Within DFT-LDA, a (010)-oriented surface of monoclinic hafnium oxide (t_film = 7.7 Å) is found to have a surface energy of 3.03 J/m².
A (001)-oriented surface of cubic cobalt (space group Fm-3m) (t_film = 8.8 Å) was studied in GGA-PBE, where its surface energy equals 2.49 J/m². Experiment gives Co (Fm-3m) a mean surface energy of 2.282 J/m² (high temperature, near melting point).
The (10-10) surface of ZrN (space group P63/mmc) (8.2 Å film) was studied in PBE+rVV10L (remark: doubtful: it includes the strain energy of another functional's geometry), where its surface energy equals 1.85 J/m².
A (001)-oriented surface of thenardite (sodium sulfate) (t_film = 12.5 Å) was studied in MACE-MPA-0 (machine-learned potential), where its surface energy equals 0.34 J/m².
Within PET-OMat-S (machine-learned potential), a (010)-oriented surface of monoclinic Li2CrO3 (space group Cc) (t_film = 4.2 Å) is found to have a surface energy of 1.01 J/m².
Within GGA-PBEsol, a (111)-oriented surface of molybdenum (t_film = 7.2 Å) is found to have a surface energy of 3.45 J/m². In the lab, Mo (Im-3m) shows a mean surface energy of 1.96 J/m² (solid-vapor, at the melting point).
A (010)-oriented surface of monoclinic ordered Zr0.5Ti0.5Si (space group P2_1/m) (t_film = 5.5 Å) was studied in DFT-LDA, where its surface energy equals 2.17 J/m².
The (100) surface of SnGe (space group Fmmm) (11.0 Å film) was studied in DFT-LDA, where its surface energy equals 0.57 J/m².
Within PET-OMat-S+D3(BJ) (machine-learned potential), a (11-20)-oriented surface of rhombohedral ordered NaCl0.5Br0.5 (space group R-3m) (t_film = 15.9 Å) is found to have a surface energy of 0.45 J/m².
Within PET-OMat-S+D3(BJ) (machine-learned potential), a (100)-oriented surface of orthorhombic ordered K0.6Na0.4Cl (space group Immm) (t_film = 8.3 Å) is found to have a surface energy of 0.39 J/m².
A (100)-oriented surface of tetragonal ordered Ge0.5Si0.5O2 (space group P-42_1m) (t_film = 6.5 Å) was studied in SevenNet-l3i5 (machine-learned potential), where its surface energy equals 0.90 J/m².
Within GGA-PBE, a (11-20)-oriented surface of trigonal CdPbSeTe (space group P3m1) (t_film = 6.9 Å) is found to have a surface energy of 0.16 J/m².
The (100) surface of NaAlGe (space group P4/nmm) (6.3 Å film) was studied in GGA-PBE, where its surface energy equals 0.60 J/m².
A (110)-oriented surface of cubic TaWMo2 (space group Fm-3m) (t_film = 9.0 Å) was studied in GGA-PBEsol, where its surface energy equals 3.19 J/m².
Within GGA-PBEsol, a (100)-oriented surface of monoclinic ordered Hf0.5Ti0.5O2 (space group P2_1) (t_film = 14.6 Å) is found to have a surface energy of 1.45 J/m².
A (111)-oriented surface of niobium (t_film = 8.5 Å) was studied in GGA-PBE (remark: doubtful: it includes the strain energy of another functional's geometry), where its surface energy equals 2.42 J/m². Experiment gives Nb (Im-3m) a mean surface energy of 2.1 J/m² (high temperature, near melting point).